Simulation summary

| formula | symmetry | method | formation energy [eV/atom] |
|---|---|---|---|
| La2Pd5Cu2In | P4/mbm | r²SCAN | -0.7 |